Crystal & Case & Theory & Remark & Energy of the transition state with respect to the separated reactants [eV] & Barrier height measured from the adsorbed state [eV] \\
\hline
TiN(100) (clean surface) & reaction [C2H5S]* + Ru(EtCp)2 → EtCp* + [C2H5S]Ru(EtCp) (Ru(EtCp)2 = bis(ethylcyclopentadienyl)ruthenium) at a full inhibitor layer of diethyl sulfide (bound by Et2S → C2H5S* + C2H5*; 2.2 per nm²), cell footprint 1.78 nm² & optB88-vdW//r2SCAN+rVV10 & not checked against measurements; an unconfirmed saddle & 0.51 & 1.58 \\